DFT results

With r2SCAN+rVV10, we obtain for a Pd monomer on Mo(211) (remark: this method missed its lab check on barriers; the program warned about an electronic state; the slab's magnetism may be an artefact) an activation energy for adatom exchange with a surface atom of 1.706 eV.